Simulation summary

At the MACE-MPA-0 (machine-learned potential) level, Ta at the Nb position (TaNb) (site 1 of 2) in NbC in No. 194 (1 in 24) shows a substitution energy E_sub of -0.06 eV. At the HSE06 hybrid DFT level, Ta₂Pt in No. 140 shows a computed band gap Eg of 0.00 eV. According to SG4, LaPt₄CuGa₂ in No. 166 has a density of states within about 0.4 eV of the Fermi energy of 0.428 states/eV per atom. According to HSE06 hybrid DFT, HoIn3 in Pm-3m has a net spin moment of 1.01 μ_B/atom. At the PBEsol+DMFT level, Ta at the Ti position (TaTi) in C11b Ti₂Pd (1 in 18) shows a long-time d-shell moment in the paramagnet (maximum over sites) of 0.126 μ_B and a largest instantaneous d-shell magnetic moment of 1.666 μ_B. At the r2SCAN meta-GGA level, LaRuNAs in No. 129 shows a lattice parameter a of 4.080 Å, a c of 8.315 Å, a ρ_calc of 7.892 g/cc, an average nearest-neighbor distance ⟨dNN⟩ of 2.130 Å and a shortest interatomic distance of 1.881 Å. At the r2SCAN meta-GGA level, Sr₅As₃ in No. 193 shows a density of states within about 0.4 eV of the Fermi energy of 0.246 states/eV per atom. According to r2SCAN meta-GGA, the CsCl-type CaHg(1 1 0) surface (7.9 Å film) has a specific surface energy of 0.67 J m-2. At the PET-OMat-S (machine-learned potential) level, BaAu2InSn in I-4m2 shows a Voigt–Reuss–Hill shear modulus of 16.43 GPa, a modulus of elasticity (Hill average) of 44.55 GPa, an elastic constant C11 of 76.22 GPa, an elastic constant C12 of 35.17 GPa, an elastic constant C13 of 42.39 GPa and an elastic constant C33 of 71.56 GPa. At the HSE03+SOC level, the AuAl(1 1 0) surface in No. 140 (12.3 Å film) (remark: doubtful) shows a density of states within about 0.2 eV of the Fermi energy of 0.267 states/eV per atom. According to r2SCAN meta-GGA, Sb at the Se position (SbSe) in ordered Mg₀.₇₅Hg₀.₂₅Se in No. 215 (1 in 16) has a lattice parameter a of 6.038 Å, an average nearest-neighbor distance at the 4-coordinate dopant site of 2.776 Å and a relative change in volume per atom of 1.782 %. At the r2SCAN meta-GGA level, the (11-20) surface of ScTaN2 in P63/mmc (7.6 Å film) shows a specific surface energy of 3.01 J m-2. At the r2SCAN meta-GGA level, vanadium at the Ti position in K₂HTiF₇ in No. 11 (1 in 4) shows a substitution energy E_sub of 2.69 eV. According to PET-OMat-S (machine-learned potential), a neutral Ir vacancy (VIr) in IrPt in No. 129 (32-atom cell, Pt-rich) has a formation energy E_f of 1.09 eV. At the LAK level, RuAl₅ in No. 140 shows a density of states within about 0.4 eV of the Fermi energy of 0.421 states/eV per atom. At the DFT (PBEsol) level, BaCuBiTe₃ in No. 11 shows a softest optical mode frequency at q = 0 (negative if unstable) of 27.34 cm^-1.